First-principles data

monoclinic Pb3Se2Te in P21/m by PBEsol => lowest ω_opt(Γ) (< 0 if imaginary) 29.38 1/cm, average lattice thermal conductivity at 300 K 1.295 W/mK, isotopically pure lattice thermal conductivity κ_pure at 300 K, averaged over x, y and z 1.298 W/mK
monoclinic HfSnTe4 in C2/m by HSE06+D3(BJ) => lowest ω_opt(Γ) (< 0 if imaginary) 33.06 1/cm
tetragonal BaSrWMoO8 in I-4 by PBEsol => lowest ω_opt(Γ) (< 0 if imaginary) 72.48 1/cm
orthorhombic Br3F in Cmc21 by LDA => lowest ω_opt(Γ) (< 0 if imaginary) 11.22 1/cm
trigonal Nb2Ru in P-3m1 by r2SCAN => lowest ω_opt(Γ) (< 0 if imaginary) 172.4 1/cm
ZrSe2Br2 in C2/m, -3.6% biaxial strain in the (001) plane by rVV10 => lowest ω_opt(Γ) (< 0 if imaginary) 60.53 1/cm
orthorhombic LaMnSi2 in Cmcm by SevenNet-0 (machine-learned potential) => lowest ω_opt(Γ) (< 0 if imaginary) 74.69 1/cm
MoP in P-6m2, +2% biaxial strain in the (11-20) plane by PET-OMat-S (machine-learned potential) => lowest ω_opt(Γ) (< 0 if imaginary) 340.4 1/cm